Simulation summary

Compound	Symmetry	Case	Method	Remark	Result	experiment
CsCl-type YRh	-	-	WC	-	theoretical E_gap 0.0 eV	-
SrPbTi2O6	I4mm	+1.5% uniaxial strain along [100]	PBE	-	cell volume per atom 13 Å^3/atom	-
ordered W0.875Mo0.125	C2/m, No. 12	biaxially strained by -1.2% in the (001) plane	GFN1-xTB (tight binding)	-	cell volume per atom 17 Å^3/atom	-
WMo3SeTe7	P3m1, No. 156	biaxially strained by -0.75% in the (0001) plane	rev-vdW-DF2	-	theoretical minimum vertical band gap 0.621 eV	-
NiAuCu2In2	P-6m2	-	MS2	-	electronic density of states near the Fermi level (within about 0.2 eV) 0.325 states/eV per atom	-
MoReS4	-	2D form, uniaxial strain εxx = +1%, x ∥ shortest lattice vector	r2SCAN	-	min. optical phonon freq. at Γ (imag. as negative) 126.2 cm-1	-
La2TiVO6	Fm-3m, No. 225	-	HSE06	-	magnetic moment per atom 0.3 μB/atom	-
Ge2NCl	-	2D form, in-plane εxx = εyy = -1%	HSE06@PBE	-	theoretical E_gap 1.1 eV	-
MoPt2-type VNi2	-	-	LAK	-	electronic density of states near the Fermi level (within about 0.2 eV) 0.837 states/eV per atom; avg. Fermi velocity vF 3.518 10⁵ m/s	-
ordered Sc0.5Al0.5N	Cm, No. 8	+1.5% axial strain in the [001] direction	PBEsol	-	theoretical minimum vertical band gap 2.854 eV	-
Si	C2/m	+0.8% biaxial strain in the (001) plane	PBEsol	without LO-TO splitting	highest Γ-point phonon frequency 529 cm-1	unstrained Si (Fd-3m): highest zone-centre phonon = 520 cm⁻¹ (Raman scattering)
Sn2GeSi3N8	Pm, No. 6	-1.2% axial strain in the [001] direction	SevenNet-0 (machine-learned potential)	-	cell volume per atom 13 Å^3/atom	-
SnPb5Ge6	P-4m2, No. 115	-	PBE	doubtful	electronic density of states near the Fermi level (within about 0.4 eV) 0.201 states/eV per atom	-
KNbS3	R3m	+0.75% uniaxial strain along [0001]	HSE06@PBE	-	theoretical minimum vertical band gap 2.519 eV	-
tungsten(IV) sulfide (WS2)	-	2D form, +0.8% in-plane uniaxial strain perpendicular to the shortest lattice vector	PBEsol	-	theoretical E_gap 1.9 eV	-
SrGa2Al2	C2/m, No. 12	-	PBEsol	-	theoretical E_gap 0.0 eV	-